First-principles data

* Ti4VBi2 (I4/mcm), (100) facet, 10.4 Å film: r²SCAN surface energy 1.4 J/m2
* Ba8Pd3P (R-3m), S atom occupying a P lattice site, 1 in 4: GGA-PBEsol ΔE_sub -1.7 eV
* InGaO3 II, Ir atom occupying a Ga lattice site, 1 in 6: optB88-vdW (remark: doubtful: the moment doesn't fit the electron count, so bands are partly filled on this k-mesh) total spin moment m_s of the cell 1.501 μB, largest local spin magnetic moment μ_spin 0.957 μB
* GeBi4Te7 (P-3m1): r2SCAN+rVV10 a-axis lattice constant 4.362 Å, lattice parameter c 24.27 Å [measured: a = 4.348 Å (trigonal)]